Computed values

[DFT-r2SCAN] barite-type BaSeO4(100) slab, O termination above Ba: surface energy = 0.6 J/m2